Simulation summary

We ran PBEsol on the band of the Si-H stretch of SiH2 bonded to two O (the lower in wavenumber of 2 such; one mode per cell) at the reacting site after the step O-H* + O-SiH2(NEt2)* → (O)2SiH2* + HNEt2 (earlier: SiH2(NEt2)2 binds at O-H and loses NEt2 as HNEt2) on amorphous InGaZnO4 surface with 6.9 OH groups per nm² (cell area 1.2 nm²) (remark: such values missed their lab check in r2SCAN+rVV10; one small patch, and a learned potential made the glass; the product may have lower forms) and found that its harmonic wavenumber is 2037 cm^-1.